Cd$_4$OSe$_3$ (Pmn2$_1$) by WC (remark: doubtful: it includes the strain energy of another functional's geometry) -> formation energy -0.67 eV per atom